First-principles data

BaBiS3 [P-1] was studied in MACE-MPA-0 (machine-learned potential), where its isotropic shear modulus μ (Hill approximation) equals 14.26 GPa, its Young's modulus E in the Hill approximation equals 38.24 GPa, its Poisson's ratio (Hill) equals 0.341, its longitudinal sound velocity vl (polycrystalline) equals 3.477 km s⁻¹, its aggregate shear-wave velocity VS equals 1.708 km s⁻¹ and its Debye temperature from elastic wave velocities equals 183.6 K.
HfPtSi [P-62m] (on the lattice of TiPtSi) was studied in SevenNet-l3i5 (machine-learned potential), where its isotropic shear modulus μ (Hill approximation) equals 82.72 GPa, its Young's modulus E in the Hill approximation equals 225.4 GPa, its second-order elastic constant C11 equals 369.8 GPa, its second-order elastic constant C12 equals 212.2 GPa, its second-order elastic constant C13 equals 234.2 GPa and its second-order elastic constant C33 equals 362.1 GPa.
triclinic hafnium platinum selenide (Hf3PtSe8) [P-1] (P-1 ordering) was studied in PET-OMAD-S+D3(BJ) (machine-learned potential), where its isotropic shear modulus μ (Hill approximation) equals 26.98 GPa, its Young's modulus E in the Hill approximation equals 67.46 GPa, its ω_max(Γ) of the simulation cell equals 231.4 cm^-1, its energy relative to the C2/m ordering equals 20.13 meV/atom and its Poisson's ratio (Hill) equals 0.250.
monoclinic Fe4Pt3Ag2 intermetallic [C2/m] was studied in SevenNet-0 (machine-learned potential), where its isotropic shear modulus μ (Hill approximation) equals 35.55 GPa, its Young's modulus E in the Hill approximation equals 97.58 GPa, its Poisson's ratio (Hill) equals 0.372, its longitudinal sound velocity vl (polycrystalline) equals 3.677 km s⁻¹, its aggregate shear-wave velocity VS equals 1.657 km s⁻¹ and its Debye temperature from elastic wave velocities equals 227.7 K.